When a Ga atom (bonded to 5 O at 1.86 to 2.04 Å) (the lower in coupling of 2 such) in a-GaZnO (Ga:Zn = 5:1) (defect-free, melt-quenched sample 8) is calculated with HSE06 on r2SCAN geometries (remark: such values missed their lab check; a learned potential made the glass; the sign means little, as η is near 1), the quadrupole interaction constant C_Q of the ⁷¹Ga nucleus is -16.7 MHz.
When a defect pair of F on the C site and antisite Si on the C sublattice (F_{C}–Si_{C}) in 4H-silicon carbide in P6_3mc (4H structure, charge state +3, at the carbon site coordinated by 4 silicon atoms at 1.89 Å) is calculated with r2SCAN (remark: such values missed their lab check; the frozen core may make Si's shifts 10 to 20% too large), the initial-state shift in Si 2p core-electron binding energy (ΔCEBE) from its perfect-crystal value, for a single atom 3.4 Å from the defect center is 1.30 eV and the initial-state shift in Si 2p core-electron binding energy (ΔCEBE) from its perfect-crystal value, for a single atom 3.5 Å from the defect center is 0.51 eV.
We ran r2SCAN on HSE06 geometries on a defect pair of Ti on the Hf site and Zr on the Hf site (Ti_{Hf}–Zr_{Hf}) in m-hafnium oxide (charge +1, spin 1/2, about C1 symmetry, nucleus: Ti with 7 O at 1.88 to 2.24 Å, part of the defect, 2.06 Å from the atom with the most spin) (remark: not checked against measurements) and found that its CQ(⁴⁷Ti) is 11.5 MHz.
We ran G0W0@ωB97X-D3(BJ)//ωB97X-D3(BJ) on gaseous Si(OMe)3(OiPr) (name: isopropoxytrimethoxysilane) and found that its negative of the energy of occupied level 19 relative to vacuum, counted from the highest, degenerate levels grouped is 19.7 eV.
When Al on Y's site next to Zr on Y's site in cubic Y2O3 in Ia-3 (charge 0, spin 1/2, on the Y site with 6 O at a mean 2.28 Å and the Y site with 6 O at a mean 2.28 Å, about C1 symmetry, nucleus: Al with 4 O at 1.82 to 1.86 Å, part of the defect, 3.26 Å from the atom with the most spin) is calculated with PBEsol on HSE06 geometries, the ²⁷Al CQ is -10.1 MHz and the atomic spin population (Voronoi partitioning) is 0.012 electrons.
We ran r2SCAN+rVV10//rev-vdW-DF2 on the reaction Si2Cl6* → SiCl2SiCl3* + Cl* on Si-terminated PtSi(011) (axes b < a < c) precovered with 15.8 Si per nm² (1.58 nm² cell) (remark: the same calculation in rev-vdW-DF2 missed its lab check on clean surfaces' barriers; the search may have missed a lower arrangement of the layer; DFT didn't follow the whole path) and found that its energy barrier for the surface reaction from the adsorbed initial state is 0.56 eV and its Ea,app (from the gas-phase reactant) is -0.05 eV.
When a defect pair of Sc on the Zr site and Ti on the Zr site (Sc_{Zr}–Ti_{Zr}) in monoclinic zirconia (charge 0, spin 1/2, about C1 symmetry, nucleus: Zr with 7 O at 2.06 to 2.26 Å, 2.26 Å from the atom with the most spin) is calculated with PBEsol on HSE06 geometries (remark: a lower, rearranged state exists; the isotropic part lacks core polarization), the b(⁹¹Zr) (axial hf coupling, A∥ = a + 2b) is 0.27 MHz.
When a Ga atom (with a share of the trapped electrons; neighbours O at 1.93, 1.96, 1.98 and 1.98 Å; nearest metal Ga at 2.53 Å; 1.55 Å from the defect) at an O vacancy (charge 0; the missing O was bonded to 3 Ga; nearest metals Ga at 1.4 Å, Ga at 1.5 Å, Ga at 2.3 Å, Ga at 3.3 Å and Ga at 3.3 Å) in amorphous form of Ga2O3 is calculated with LAK on r2SCAN geometries (remark: such values missed their lab check; a learned potential made the glass), the quadrupole interaction constant C_Q of the ⁷¹Ga nucleus is 7.8 MHz and the EFG tensor asymmetry is 0.09.
When HCOOH(ads) on Ru(0001) (1.9 CH3C5H4/nm² preadsorbed) (1.59 nm² of surface per periodic cell) is calculated with RPBE//rev-vdW-DF2 (remark: the same calculation in rev-vdW-DF2 missed its lab check on clean surfaces; the clean surface's cell may differ in width), the change in adsorption energy relative to the clean surface (positive = weaker binding) is 0.16 eV.
When a free-standing (100) slab, 1.28 nm thick, of orthorhombic nickel monosilicide in Pnma (atomic layers: 20, termination: Si on Ni (both surfaces), as-cut outer layer spacing: 0.87 Å, adsorbate: H (ordered, top surface), coverage: 5.4 atoms/nm², temperature: 300 K, current direction: [010]) is calculated with r2SCAN (remark: not checked against measurements), the Sharvin conductance per unit width with EF shifted by -0.2 eV is 8.60 G₀/nm, the Sharvin conductance per unit width with EF shifted by -0.1 eV is 7.85 G₀/nm, the Sharvin conductance per unit width with EF shifted by +0.1 eV is 8.45 G₀/nm and the Sharvin conductance per unit width with EF shifted by +0.2 eV is 8.68 G₀/nm.
When an O atom (bonded to 1 Ga and 3 Zn; 2.81 Å from the defect) at an O vacancy with one H 2.1 Å away (charge -1; as H on metal; the missing O was bonded to 1 Ga and 2 Zn; the metals nearest to the vacant site are Ga at 1.4 Å, Zn at 1.7 Å, Zn at 1.7 Å, Zn at 2.9 Å and Ga at 3.2 Å) in amorphous Ga-Zn oxide (Ga:Zn = 1:5) is calculated with r2SCAN (remark: not checked against measurements; a learned potential made the glass; metals trap two of the electrons, and in HSE06 such forms are almost never as stable as charge +1; without the cell's charged background, about 0.2 eV higher per unit of positive charge; with the core hole its sign may differ), the initial-state contribution to the O 1s binding energy shift from the average over O atoms in the defect-free film is 0.03 eV and the defect-induced initial-state shift in the O 1s binding energy of the same atom is -0.29 eV.
When vacancy-mediated migration of Mg in hexagonal molybdenum monocarbide in P-6m2 (substituting for Mo, as a complex with a vacant Mo site) is calculated with optB86b-vdW on r2SCAN geometries (remark: not checked against measurements), the binding energy of the solute–vacancy pair (positive values mean binding) is 0.52 eV.
When In/Nb-substituted BaTiO3 in the perovskite structure (1 Ti-site In and 1 Ti-site Nb per 8 f.u.) (single-domain Cm phase, lowest-energy configuration sampled, clamped at its stress-free lattice, 0 K, pseudocubic axes ordered a ≤ b ≤ c) is calculated with PBEsol (remark: the same calculation in r2SCAN+rVV10 missed its lab check; the cell is polar, so this may be a frozen ferroelectric's response), the isotropic average of the static dielectric tensor is 57.5, the static dielectric tensor component εaa is 71.1, the total (electronic + ionic) dielectric constant along b is 71.1 and the static dielectric constant along c is 30.5.
We ran r2SCAN on an O atom (bonded to 2 In and 1 Ga; to 3 In and 1 Ga without the defect; 3.63 Å from the defect) at interstitial H (charge +1; as a hydroxyl; nearest metals Ga at 2.3 Å, In at 2.6 Å, Ga at 2.7 Å, In at 2.9 Å and In at 2.9 Å) in a-InGaO (In:Ga = 1:5) (remark: such values missed their lab check; a learned potential made the glass) and found that its ¹⁷O NMR quadrupolar coupling parameter C_Q is 4.80 MHz and its EFG tensor asymmetry is 0.27.
We ran rev-vdW-DF2 on Al(C2H5)Br(ads) → Al(C2H5)(ads) + Br(ads) on Al-terminated D023-ZrAl3(110) and found that its Al-Br bond length in the transition state (breaking bond) is 3.08 angstrom, its abs(ν_imag) at the TS, rigid slab is 45 1/cm, its net charge on the adsorbate at the saddle point (Bader partitioning) is -0.72 e and its change in forward activation energy on including zero-point energy is 0.00 eV.
We ran PBE0-D3(BJ) on r2SCAN+rVV10 geometries on the reaction As-Se + H2 → As-H + H-Se of one molecule with one As-Se bond in amorphous As2Se3 network (for one 2.52 Å As–Se bond selected for low product energy, attacked As coordinated by 3 Se, leaving Se by 2 As, As–Se–As angle 87°) (remark: a learned potential made the glass) and found that its calculated Eg(Γ) before the molecule arrives is 2.62 eV, its calculated Γ-point electronic gap of the cell in the initial state (molecule in place, not yet reacted) is 2.62 eV, its calculated E_LUMO − E_HOMO at Γ for the TS cell is 2.57 eV and its calculated Γ–Γ gap of the periodic cell in the product configuration is 2.57 eV.
We ran HSE06 on r2SCAN geometries on an O atom (bonded to 1 In and 2 Ga; 2.83 Å from the defect) at an O vacancy (charge +2; the missing O was bonded to 2 In and 1 Ga; nearest metals Ga at 1.8 Å, In at 2.0 Å, In at 2.5 Å, In at 3.4 Å and Zn at 3.5 Å) in amorphous oxide with a metal composition of In:Ga:Zn = 3:1:1 (remark: such values missed their lab check; a learned potential made the glass; includes a lasting rearrangement of the glass; the sign means little, as η is near 1) and found that its ¹⁷O NMR quadrupolar coupling parameter C_Q is -2.85 MHz.
When a threefold-coordinated Ge defect (bonded to three Ge) to which O is added, near the interface of GeO2 on (001)-oriented Ge (z = 1.4 Å into Ge, with z = 0 at interface 2) is calculated with HISS (remark: one site in one model; the site was built around H, so may be tight; a lower structure may be missing; the passivant also bonds to other atoms; not checked against measurements), the E(products) − E(reactants) for passivation by atom exchange with molecular O2, with εF at germanium midgap is -2.08 eV and the energy of passivation by H2O with release of H2 (exothermic if negative), Fermi level at mid-gap of germanium is 0.68 eV.
We ran B3LYP-D4/C-PCM on the transition state in the aqueous cleavage of the Si-H bond of Si(OH)-H on an edge of a ten-atom cage cut from silicon and capped with H, as on a (100) face (a cluster model of silicon) by HF2⁻ with NH4⁺ (3 further explicit waters, etchant at 1 mol/L, its parts already together, direct path with no adduct; at this point: Si-F forms, Si-H breaks and 2 H transfers) and found that its Si–H_LG distance (LG: leaving group) is 1.867 angstrom, its modulus of the imaginary frequency ωi is 834 1/cm, its d(Si–F) of the forming bond is 1.695 angstrom and its angle between the incoming and leaving groups at the reaction center is 81 deg.
When a Hf atom (bonded to 4 Cl, and to 2 O of the surface) of intact adsorbed HfCl4 on amorphous SiO2 terminated with 2.1 OSiMe3 and 2.1 OH per nm² (surface coverage 0.69 nm⁻²) is calculated with PBEsol ΔSCF on r2SCAN+rVV10 geometries (remark: not checked against measurements; one small patch, and a learned potential made the glass; the surface is metastable, as it has a lower form; less sure for a transition metal in a compound), the shift in Hf 4f7/2 core ionisation energy relative to hafnium attached to 4 Cl in HfCl4 gas is -2.19 eV.
We ran r2SCAN on a defect pair of Hf on the Si site and Mg on the Si site (Hf_{Si}–Mg_{Si}) in β-silicon nitride (defect charge of -2) (remark: such values missed their lab check) and found that its initial-state shift in N 1s core-electron binding energy (ΔCEBE) from its perfect-crystal value, for a single atom 3.3 Å from the defect center is -1.42 eV, its Si 2p binding-energy shift from the defect-free crystal in the initial-state approximation (average of 2 atoms 3.4 Å from the defect center) is -1.06 eV, its initial-state shift in Si 2p core-electron binding energy (ΔCEBE) from its perfect-crystal value, for a single atom 3.8 Å from the defect center is -0.90 eV and its Si 2p binding-energy shift from the defect-free crystal in the initial-state approximation (average of 2 atoms 4.3 Å from the defect center) is -1.30 eV.
When the recoil ejection of MoF from the surface of single layer of MoS2, modified by S→F substitution at 1.4 per nm² (kick along the outward normal to the entire MoF group with the ligands it shares with neighbours, 5 Mo–S and 2 F–Mo surface bonds, Mo 1.58 Å beneath the top atom, cell area 1.40 nm², 0 K) is calculated with PBEsol on r2SCAN geometries (remark: not checked against measurements), the energy cost of removing a neutral MoF group with both fragment and surface held rigid is 13.08 eV.
We ran rev-vdW-DF2 on an ordered monolayer of the alkyne C20H38 (Ge-H* + R-C≡CH → Ge-CH=CHR*, R = octadecyl) on Ge(111), with one H on each top Ge atom (3.61 molecules per nm², 1 per cell) (remark: this kind of calculation missed its lab check) and found that its SAM thickness (uncoated surface's top atom to molecules' top atom, H atoms excluded) is 17.1 angstrom.
When a Si atom (in C6H16NSi; bonded to 2 H and N, and to N of the surface) of reacted SiH3(NiPr2) (split into C6H16NSi (on Al and N) and H (on Al)) on pristine AlN (10-10) facet (surface coverage 1.08 nm⁻²) is calculated with PBEsol ΔSCF on r2SCAN+rVV10 geometries (remark: its lab check passed, but had no case like this; other products may be lower), the Si 2p3/2 core-level binding energy (CLBE, from the surface's pre-adsorption vacuum level, aligned to one measured peak) is 106.39 eV.